Calculated properties

- Mg5ZnO6 (C2/m), (10-1) surface: DFT (r2SCAN) surface formation energy 1.04 J m⁻²
- VOCl (Pmmn), (001) surface: DFT (r2SCAN) surface formation energy 0.03 J m⁻²
- A-site-ordered perovskite SrCu3Ru4O12, (310) surface: DFT (r2SCAN) surface formation energy 1.50 J m⁻²
- double perovskite Ca2MgTeO6, (011) surface: r2SCAN+rVV10 surface formation energy 1.61 J m⁻²
- Mg8Ga16Si8SbAs31 (Cm), (20-1) surface: DFT (r2SCAN) surface formation energy 0.70 J m⁻²
- SnH4 (C2/c), (201) surface: r2SCAN+rVV10 surface formation energy 0.09 J m⁻²
- Ba2MgF6 (I4/mmm), (101) surface: DFT (r2SCAN) surface formation energy 0.64 J m⁻²
- Nb4Ga2C (F-43m), (211) surface: DFT (r2SCAN) surface formation energy 2.34 J m⁻²
- Ni2GaO2(BO3) ludwigite, (201) surface: r2SCAN+U (remark: may be polar) surface formation energy 1.34 J m⁻²
- ZnBe3Te4 (P-43m), (100) surface: DFT (r2SCAN) surface formation energy 0.62 J m⁻²
- RuGe2 (C2/m), (10-1) surface: RPBE surface formation energy 0.82 J m⁻²
- Ca3Ni4Ga4 (I-43m), (100) surface, nonmagnetic calculation: DFT (r2SCAN) surface formation energy 1.39 J m⁻²
- brannerite-type ZnV2O6, (201) surface: r2SCAN+rVV10 surface formation energy 0.70 J m⁻²
- In5Si (Cmmm), (111) surface: DFT (r2SCAN) (remark: perhaps lowered by a distortion) surface formation energy 0.25 J m⁻²
- Y2IrO6 (P212121), (001) surface: DFT (r2SCAN) surface formation energy 1.28 J m⁻²
- Sc4SiS2 (Cmcm), (130) surface: r2SCAN+rVV10 surface formation energy 1.12 J m⁻²
- ω-Zr, (10-12) surface: DFT (r2SCAN) surface formation energy 1.94 J m⁻² [experiment: Zr (α (hcp), P63/mmc): mean surface energy 1.9 J/m²]
- Nd5Ir2Pb (I4/mcm), (101) surface: DFT (r2SCAN) surface formation energy 0.95 J m⁻²
- Al2GeSe (I-42d), (110) surface: r2SCAN+rVV10 surface formation energy 0.85 J m⁻²
- AgAlGeSe4 (I-4), (101) surface: DFT (r2SCAN) surface formation energy 0.45 J m⁻²
- WC-type NbN (P-6m2), (10-11) surface: DFT (r2SCAN) surface formation energy 3.04 J m⁻²
- In32BP31 (P-43m), (110) surface: r2SCAN+rVV10 surface formation energy 0.82 J m⁻²
- Fe3Al3Ge2 (P-1), (01-2) surface: DFT (r2SCAN) surface formation energy 1.22 J m⁻²
- anti-CdI2-type Ta2C, (01-12) surface: r2SCAN+rVV10 surface formation energy 3.48 J m⁻²